DFT results

GFN1-xTB (tight binding) gives InBi₃Te₃ (R3m, rhombohedral) (ε_biax = +3% in the (0001) plane, all other strains zero) an energy difference ΔE with respect to the unstrained lattice of 10.30 meV atom⁻¹ and a mean in-plane stress (negative in compression) of 1.534 GPa.
PET-OMAD-S (machine-learned potential) predicts that MgZnO2 (P3m1) (-1.5% uniaxial strain along [1-100], other dimensions held) has an energy difference ΔE with respect to the unstrained lattice of 1.612 meV atom⁻¹ and a σ_uniaxial (tensile > 0) of -2.907 GPa.
PET-MAD-S 1.6 (machine-learned potential) gives Li₂TaNbO₆ (R3, rhombohedral) (-2.25% uniaxial strain parallel to [0001]) an energy difference ΔE with respect to the unstrained lattice of 3.472 meV atom⁻¹ and a σ_uniaxial (tensile > 0) of -4.651 GPa.
MACE-MPA-0 (machine-learned potential) gives MoCoAl₁₀ (R3̄, rhombohedral) (-0.5% uniaxial strain parallel to [11̄00]) an energy difference ΔE with respect to the unstrained lattice of 0.148 meV atom⁻¹ and a σ_uniaxial (tensile > 0) of -0.649 GPa.
PBE+D3(BJ) predicts that ordered GaTe₀.₅Se₀.₅ (R3m, rhombohedral) (ε_biax = +2% in the (0001) plane) has an energy difference ΔE with respect to the unstrained lattice of 5.570 meV atom⁻¹ and a mean in-plane stress (negative in compression) of 1.659 GPa.
GGA-PBE predicts that ordered Ba₀.₅Ca₀.₅F₂ (P4/mmm, tetragonal) (ε_biax = +3% in the (001) plane, all other strains zero) has an energy difference ΔE with respect to the unstrained lattice of 11.26 meV atom⁻¹ and a mean in-plane stress (negative in compression) of 3.687 GPa.
r2SCAN meta-GGA gives HgZnSeTe (R3m, rhombohedral) (ε_biax = -3% in the (101̄0) plane) an energy difference ΔE with respect to the unstrained lattice of 13.15 meV atom⁻¹ and a mean in-plane stress (negative in compression) of -2.264 GPa.
GGA-PBE gives a two-dimensional structure of SnSSe (in-plane uniaxial ε = -0.75%, ⊥ shortest lattice translation) an energy difference ΔE with respect to the unstrained lattice of 0.525 meV atom⁻¹ and a uniaxial stress as force per unit width (positive for tension) of -0.461 N/m.
CHGNet 0.3.0 (machine-learned potential) gives α-sodium molybdate (ε_biax = +1% in the (001) plane) an energy difference ΔE with respect to the unstrained lattice of 0.738 meV atom⁻¹ and a mean in-plane stress (negative in compression) of 0.802 GPa.
PET-OMat-S (machine-learned potential) predicts that LiFeC₂O₆ (R32, rhombohedral) (+0.75% uniaxial strain parallel to [0001]) has an energy difference ΔE with respect to the unstrained lattice of 0.210 meV atom⁻¹ and a σ_uniaxial (tensile > 0) of 0.866 GPa.
GGA-PBE predicts that Ba3TiO5 (I4/mcm) (-0.5% biaxial strain in the (110) plane) has an energy difference ΔE with respect to the unstrained lattice of 0.422 meV atom⁻¹ and a mean in-plane stress (negative in compression) of -0.620 GPa.
GGA-PBEsol predicts that chalcopyrite magnesium silicon nitride ([001] axis strained by +1.6%, remaining dimensions unchanged) has an energy difference ΔE with respect to the unstrained lattice of 1.650 meV atom⁻¹ and a σ_uniaxial (tensile > 0) of 3.101 GPa.